Calculated properties

rhombohedral Cs5AuP2 [R-3m] / HSE06 / stiffness matrix element C44 3.72 GPa / Poisson's ratio (Hill) 0.337 / polycrystalline longitudinal sound velocity 2.270 km s⁻¹ / vt (polycrystal) 1.127 km s⁻¹ / Debye characteristic temperature from elastic data 111.4 K
PdAuIn2 [P4/mmm], (110) surface, 4.7 Å film / LDA (remark: doubtful: the k-mesh, or the interpolation on it, may be too coarse) / density of states N(E) averaged over approximately EF ± 0.2 eV 0.303 states/eV per atom
orthorhombic TiW2MoAl12 [Pmm2], neutral missing W atom (V_W) (site 2 of 2), supercell size: 32 atoms, reference: pure elements / PET-OMat-S (machine-learned potential) / defect formation enthalpy ΔHf 0.84 eV
Ba8La [I4/mmm], (100) surface, 19.0 Å film / r2SCAN+SOC (remark: doubtful: it includes the strain energy of another functional's geometry) / surface formation energy 0.41 J/m²